crystal & space group & case & functional & remark & result \\
\hline
slab model of the tetragonal Hf$_{0.5}$Zr$_{0.5}$O$_2$ (112) surface (P42/nmc, free-standing, 8 cation layers) & - & cations ordered in alternating Hf and Zr planes, 5 H$_2$O added to each face of the 37 Å² surface cell, Miller indices for a 3.6 × 3.6 × 5.2 Å cell & r2SCAN+rVV10 & not checked against measurements; it may have no barrier to the lower form; some molecules are loosely bound and turn easily; sensitive to the arrangement of H; only metastable & cation sublattice layer spacing L1–L2 (L1 at the face with the higher vacuum level E$_{vac}$) 1.748 Å; cation sublattice layer spacing L2–L3 (L1 at the face with the higher vacuum level E$_{vac}$) 1.925 Å; cation sublattice layer spacing L3–L4 (L1 at the face with the higher vacuum level E$_{vac}$) 1.772 Å; cation sublattice layer spacing L4–L5 (L1 at the face with the higher vacuum level E$_{vac}$) 1.885 Å; cation sublattice layer spacing L5–L6 (L1 at the face with the higher vacuum level E$_{vac}$) 1.761 Å; cation sublattice layer spacing L6–L7 (L1 at the face with the higher vacuum level E$_{vac}$) 1.905 Å \\
fivefold site of GaF$_3$(01$\bar{1}$2) & - & reaction GaH2* + F* + H2(g) → GaH3* + HF(g) at a top Ga atom (originally bonded to 5 F), surface unit cell of 2.01 nm² & HSE06-D3(BJ)//r2SCAN+rVV10 & not checked against measurements; a state may be metastable & reaction energy of the ligand's uptake 1.12 eV \\
O at an interstitial site in amorphous In-Zn oxide (In:Zn = 2:1 at. ratio) & - & mean across sites & r2SCAN & a learned potential made the glass; not checked against measurements, and a related check on crystals missed; the RPA puts such levels lower in energy & charge-state transition level (0/-2) under the CBM 0.49 eV \\
beta-N$_4$Si$_3$ & - & silicon-site magnesium paired with silicon-site magnesium, lowest formation energy configuration for each q & HSE06 & the pair may not be bound; not checked against measurements & relaxation volume at charge -3, Fermi level at the top of the valence band 20.2 Å³; relaxation volume in charge state -3 with the Fermi level at the conduction band minimum 13.5 Å³ \\
W2C & P-31m & Pt on W's site, rich limits set by the pure elements or spontaneous vacancies, ignoring other compounds & RPBE on r2SCAN geometries & not checked against measurements & dissolution energy of Pt from bulk Pt (W-rich) 1.31 eV; dissolution energy of Pt from bulk Pt (C-rich) 1.26 eV \\
added Bi atom in a-Ti$_{37}$Al$_{27}$C$_{36}$ & - & seeded in the largest open-volume sites and relaxed, site-averaged & PBEsol on r2SCAN geometries & the same calculation in r2SCAN missed its lab check; a learned potential made the glass; other atoms move most in some hops; single hops understate the barrier to diffusion & lowest hopping barrier (single jump) 1.30 eV \\
amorphous Si$_2$N$_2$O with NH$_2$, OH and NH surface densities of 1.7, 3.4 and 3.4 nm⁻², respectively & - & etch step (*N)(*O)2Si(OH) + H2O(g) + H2O(g) → (*N)(*O)Si(OH)2 + *OH + H2O(g) (H2O breaking the Si-O back bond, with a second H2O as the proton's relay), Si site with initial Si-O bond lengths of 1.62, 1.63 and 1.63 Å and Si-N of 1.71 Å, cleavage of the 1.63 Å bond, 1.18 nm² surface cell & r2SCAN+rVV10 & this method missed its lab check on barriers; its edge-sharing tetrahedra may be unusually reactive; one patch of a glass that a learned potential made; one site of one small amorphous model; the surface is metastable, as it has a lower form & activation barrier relative to the adsorbed reactants 1.09 eV; transition-state energy relative to the separated reactants -0.51 eV; backward activation energy E$_a$,b (adsorbed products as reference) 0.54 eV \\
Ga_Zr in a-Zr$_{41}$Si$_{11}$N$_{48}$ & - & mean value over the sites sampled & r2SCAN & a learned potential made the glass & Ga Bader charge 1.50 e; QTAIM atomic volume of Ga 10.1 Å³; magnetic moment of Ga 0 μ_B; d$_{min}$(Ga–X), X = any neighbouring atom 1.95 Å \\
monoclinic HfO$_2$ & P2$_1$/c, No. 14 & oxygen-site carbon paired with hafnium-site zirconium, charge -1, spin 1/2, on the O site with 4 Hf at a mean 2.20 Å, about C1 symmetry, nucleus: O with 3 Hf at 2.12 to 2.28 Å and 1 Zr at 2.29 Å, 2.69 Å from the atom with the most spin & DD-PBE0 on HSE06 geometries & this charge is never the stable one & isotropic ¹⁷O hyperfine constant A$_{iso}$ -16.5 MHz; ¹⁷O anisotropic hfi parameter (A∥ − a)/2 -5.10 MHz; e²qQ/h for ¹⁷O -0.82 MHz; spin-up minus spin-down electron count in the atom's Voronoi cell 0.034 electrons \\
bare (10$\bar{1}$0) surface of GaN & - & ordered monolayer of the carboxylic acid C12H22O2 (R-COOH → RCOO* + H*, R = undec-10-enyl, H* on a surface anion), 4.06 molecules per square nanometre, with 2 in the computational cell & rev-vdW-DF2 & not checked against measurements & grafting energy per molecule from the vapour onto the ungrafted surface (favourable when negative) -3.84 eV; areal reaction energy ΔE/A (uncoated surface and gas as reference, ΔE < 0 favorable) -15.6 eV/nm² \\
bixbyite In$_2$O$_3$ & - & indium-site strontium, Wyckoff 8a site with 6 O neighbours, mean distance 2.18 Å, under the most favourable growth conditions, Δμ_Sr = -5.3 eV and Δμ_In = -2.98 eV relative to the elemental phases & r2SCAN with HSE06 band edges & not checked against measurements & energy of formation for net charge +1 with the electron chemical potential at the VBM 2.03 eV \\
second transition state in the aqueous cleavage of the Si-H bond of Si(GeH3)3-H (a cluster model of SiGe) by HF2⁻ with NH4⁺ & - & 3 further explicit waters, etchant at 1 mol/L, its parts already together, associative path; at this point: Si-H breaks and H transfer & ωB97M-V/SMD//B3LYP-D4 & - & Si(central)–H(leaving) Wiberg index 0.34; IAO charge on the central Si atom 0.52 e; IAO charge q(H) of the leaving atom -0.28 e \\
Ti2Ni-type Mg$_2$Pd & - & r2SCAN lattice parameters and atomic positions & r2SCAN & - & ρ₀λ figure of merit in the constant-mean-free-path approximation 16.6 ×10⁻¹⁶ Ω m² \\
m-ZrO$_2$(010) with TiN(001) top and bottom electrodes and 5.5 additional O atoms per nm² & - & O atom (bonded to 1 C at 1.30 Å, 1 Ti at 2.08 Å and 1 Zr at 2.18 Å; bonded to the added C; 1.7 Å into the monoclinic ZrO2(010) from the electrode's outer plane) at interstitial C (1.3 Å outside the electrode's outer plane) in a stack & LAK ΔSCF on r2SCAN geometries & atoms' shifts narrowly missed their lab check; one small model of the interface & E$_B$(O 1s, with defect) − E$_B$(O 1s, same atom without defect) 2.90 eV \\
tetragonal (P42/nmc) ZrO2 with La on 6.25% of the cation sites and compensating vacancies on 1.56% of the O sites & - & clamped to the polar phase's (111) plane at +3% biaxial strain, in its own lowest orientation, one quasi-random Zr30La2O63 cell & PBEsol & the same calculation in r2SCAN+rVV10 missed its lab check; the tetragonal cell is distorted, and is tetragonal only on average & energy with respect to the monoclinic-phase film 17.5 meV per formula unit \\
cubic SeZn & - & zinc-site indium, defects of charge +1, ignoring scattering from mobile carriers & PBEsol (partly with r2SCAN force constants) + T-matrix and Boltzmann transport & the same calculation in r2SCAN missed its lab check on dopants that give free carriers; the defect's scattering is probably a little low & κ$_{ph}$ (T = 300 K, n$_{def}$ = 1 × 10¹⁷ cm⁻³) 18.2 W/mK; lattice thermal conductivity at 300 K for a defect concentration of 1 × 10¹⁸ cm⁻³ 18.1 W/mK; lattice heat conductivity for 1 × 10¹⁹ defects per cubic centimeter at 300 K 17.9 W/mK; κ$_{ph}$ (T = 300 K, N$_{def}$ = 1 × 10²⁰ cm⁻³) 16.0 W/mK; κ$_L$ at 300 K with 1 × 10²¹ defects/cm³ 9.80 W/mK \\
MoHF$_5$* → MoF$_5$* + H* on Mo(110) & - & - & harmonic transition-state theory on rev-vdW-DF2 & this method missed its lab check on barriers; the saddle is mainly another motion than the bond's breaking & log10 of the reverse rate coefficient in s⁻¹ per surface site at 300 °C, for unit coverages of the reacting species 0.6 \\
gaseous tBuBr & - & name: tert-butyl bromide & binary-encounter-Bethe (BEB) theory on G0W0 levels//ωB97X-D3(BJ) & not checked against measurements & total electron-impact ionization cross section at 100 eV 15.3 Å²; total electron-impact ionization cross section at 200 eV 11.8 Å²; total electron-impact ionization cross section at 500 eV 6.78 Å²; total electron-impact ionization cross section at 1000 eV 4.07 Å² \\
ZB InP & - & phosphorus-site carbon paired with phosphorus-site sulfur, lowest formation energy configuration for each q & DD-r2SCAN & - & lowest principal elastic dipole moment at charge 0 (positive sign: defect expands the lattice) -9.4 eV; middle principal value of the elastic dipole tensor P$_{ij}$ at q = 0 (positive = expands the crystal) -9.4 eV; highest principal component of the elastic dipole tensor, P$_{max}$ (charge state 0, positive for expansion of the host) -8.5 eV \\
rutile GeO$_2$ & P4$_2$/mnm, No. 136 & germanium-site arsenic paired with germanium-site antimony, lowest formation energy configuration for each q & r2SCAN & the pair may not be bound; its two charges lie on unlike sites or axes; not checked against measurements & charge-state transition level (+2/0) referenced to the VBM 2.28 eV; pressure coefficient of ε(+2/0) − E$_V$ 33 meV/GPa; pressure coefficient of E$_C$ − ε(+2/0) 18 meV/GPa \\
HfF4(100) with one added HfF4 unit & - & reaction Hf* + 4 F* + 2 H2(g) → HfH2F2(g) + 2 HF(g) at the added Hf atom (originally bonded to 6 F), 1.52 nm² cell & ωB97M-V//r2SCAN+rVV10 & r2SCAN+rVV10 missed its lab check on which materials etch & total reaction energy per atom removed 6.36 eV \\
bare diamond(100), with symmetric dimers (2×1) & - & surface C atom (bonded to 3 C, and to Hf of the adsorbate; 0.1 Å above the adsorbate-free surface's top heavy atom) beside reacted Hf(NMe2)4 (split into C8H23HfN4 (on C) and H (on C)), adsorbate coverage of 0.99 per nm² & r2SCAN on r2SCAN+rVV10 geometries & other products may be lower & net Bader charge of the carbon atom in the ground state -0.37 e; Bader charge on core-ionised C, counting the hole's positive charge -1.01 e \\
SiH$_2$I on Co/Si-terminated CoSi(100) with 3.4 preadsorbed CO per nm² & - & 1.17 nm² surface supercell & rev-vdW-DF2 & - & net charge of the adsorbed species by Bader analysis 0.09 e; adsorbate-induced work function change -0.23 eV; maximum harmonic vibrational wavenumber of the adsorbate 2155 cm^-1 \\
Ru(0001), with a quarter layer of O in hcp hollows (2×2) & - & band of the symmetric C-H stretch of CH3 bonded to In (2 modes per cell) at the reacting site after the step InMe3 → InMe2* + Me*, 1.0 nm² cell & r2SCAN+rVV10 & such values missed their lab check in r2SCAN+rVV10; the product may have lower forms & intensity-weighted band center in the harmonic approximation 3022 cm^-1; anharmonic wavenumber estimated from a Morse potential 2894 cm^-1; harmonic frequency with H replaced by D 2164 cm^-1 \\